Computed values

Compound; Space group; Case; Functional; E_surf [J m⁻²]
Sc5Si4; Pnma, No. 62; (0 1 0) surface plane; r2SCAN; 1.32
LaIn4; Imma; (103) surface; r2SCAN; 0.70
CuPb3Y5; P63/mcm, No. 193; (10-10) surface plane; r2SCAN+rVV10; 1.11
BaF2MnO4P; P21/c, No. 14; (0 0 1) surface plane; r2SCAN+U; 0.66
As3La4; I-43d, No. 220; (3 3 2) surface plane; r2SCAN; 0.95
B4Ca; P4/mbm, No. 127; (1 0 0) surface plane; r2SCAN+rVV10; 2.34
Lu2Se3; Fddd; (001) surface; r2SCAN; 0.54
BaInNbO6Sr; F-43m, No. 216; (1 1 0) surface plane; r2SCAN; 1.39
MgPr2Sb4; P-4m2, No. 115; (1 1 1) surface plane; r2SCAN+rVV10; 0.80
Ca6GeO8; Fm-3m, No. 225; (2 1 1) surface plane; r2SCAN; 1.40
GeIn2N4Zn; Pmn21, No. 31; (0 1 0) surface plane; r2SCAN; 1.59
HfAs; Cmcm; (010) surface; r2SCAN; 1.18